First-principles data

AsGaInN (space group R3m, #160), neutral vacant gallium site, 28-atom simulation cell; PBEsol; density of states N(E) averaged over approximately EF ± 0.4 eV: 0.174 states/eV per atom
ordered Zr0.25Ti0.75N (space group Pm-3m, #221); BLYP; density of states N(E) averaged over approximately EF ± 0.4 eV: 0.443 states/eV per atom
FeLi2NiO4 (space group I-4m2, #119), neutral iron-on-lithium antisite (site 1 of 2), 32-atom simulation cell; PBE; density of states N(E) averaged over approximately EF ± 0.4 eV: 0.618 states/eV per atom; near-EF spin polarization: -48.18 %; total magnetic moment per cell: 13.43 μ_B; max. atomic spin moment ms: 2.374 μ_B
ordered TiS0.25Se1.75 (space group Pm, #6), arsenic replacing selenium (site 7 of 7), 1 out of 28; GFN1-xTB (tight binding); density of states N(E) averaged over approximately EF ± 0.4 eV: 0.843 states/eV per atom
rocksalt nickel monohydride; r2SCAN+rVV10; density of states N(E) averaged over approximately EF ± 0.4 eV: 0.460 states/eV per atom
WMoTe2S2, sheet; PBE; density of states N(E) averaged over approximately EF ± 0.4 eV: 0.258 states/eV per atom; ΔE_mix vs. isostructural 2D WMoTe4 and 2D WMoS4: -73.63 meV atom⁻¹
ordered WGe0.5Si1.5 (space group Cmmm, #65), neutral vacant tungsten site (next to 10 Si), 24-atom simulation cell; r²SCAN; density of states N(E) averaged over approximately EF ± 0.4 eV: 0.211 states/eV per atom
S2SeTeZr2 (space group P3m1, #156); PBE+D3(BJ); density of states N(E) averaged over approximately EF ± 0.4 eV: 0.546 states/eV per atom
AuCuSn2 (space group P3m1); PBE+D3(BJ); density of states N(E) averaged over approximately EF ± 0.4 eV: 0.336 states/eV per atom
PdRuSi4 (space group R-3m, #166), neutral vacant ruthenium site, 24-atom simulation cell; SCAN (remark: doubtful); density of states N(E) averaged over approximately EF ± 0.4 eV: 0.328 states/eV per atom
LiB2C4 (space group Cmmm), neutral Li vacancy, 28-atom cell; PBE+D3(BJ); density of states N(E) averaged over approximately EF ± 0.4 eV: 0.222 states/eV per atom
CSi7 (space group P-4m2, #115); GFN1-xTB (tight binding); density of states N(E) averaged over approximately EF ± 0.4 eV: 0.086 states/eV per atom
MoNTa (space group P4/nmm, #129), neutral vacant nitrogen site, 24-atom simulation cell; PBE; density of states N(E) averaged over approximately EF ± 0.4 eV: 0.400 states/eV per atom
Co6MnPt (space group P4/mmm, #123), zinc replacing cobalt (next to 8 Co and 4 Mn), with 4.17% zinc; PW91; density of states N(E) averaged over approximately EF ± 0.4 eV: 1.438 states/eV per atom; near-EF spin polarization: -20.13 %; total magnetic moment per cell: 42.79 μ_B; max. atomic spin moment ms: 2.217 μ_B
CdLiPtSn (space group F-43m, #216), neutral tin-on-platinum antisite, 32-atom simulation cell; rSCAN; density of states N(E) averaged over approximately EF ± 0.4 eV: 0.247 states/eV per atom
C3N3Nb5Ti (space group Cm, #8), oxygen replacing carbon (site 2 of 3), with 11.1% oxygen; PBE; density of states N(E) averaged over approximately EF ± 0.4 eV: 0.430 states/eV per atom
Ag5CuGe2 (space group Pmm2); PBEsol; density of states N(E) averaged over approximately EF ± 0.4 eV: 0.265 states/eV per atom
TaNbB2 (space group Amm2); r²SCAN; density of states N(E) averaged over approximately EF ± 0.4 eV: 0.202 states/eV per atom
Al2Ga4N5P (space group P3m1, #156), neutral vacant nitrogen site (site 3 of 5), 36-atom simulation cell; r2SCAN+SOC; density of states N(E) averaged over approximately EF ± 0.4 eV: 0.099 states/eV per atom
HfNb2TiSi4 (space group R3m), neutral Hf vacancy, 32-atom cell; vdW-DF-cx; density of states N(E) averaged over approximately EF ± 0.4 eV: 0.588 states/eV per atom
AlCNb2 (space group R-3m, #166), gallium replacing aluminum, with 25% gallium; r²SCAN; density of states N(E) averaged over approximately EF ± 0.4 eV: 0.503 states/eV per atom
ordered In0.125Ga0.125Al0.75 (space group Immm, #71); PBE+D3(BJ); density of states N(E) averaged over approximately EF ± 0.4 eV: 0.400 states/eV per atom
C3Hf5N2 (space group R-3m, #166); PBE (remark: doubtful: it relaxed to a cell whose proportions differ from the given one's by over 8%); density of states N(E) averaged over approximately EF ± 0.4 eV: 0.230 states/eV per atom
Mo2W (space group P-3m1, #164); LDA; density of states N(E) averaged over approximately EF ± 0.4 eV: 0.593 states/eV per atom